DFT results

[RPBE] Ni-for-Al substitution at the (112)[1-10] symmetric tilt grain boundary in the θ phase CuAl2, A = 0.83 nm² per solute (remark: not checked against measurements): energy change on moving the solute from a substitutional site in bulk CuAl2 to the most stable segregation site = -0.96 eV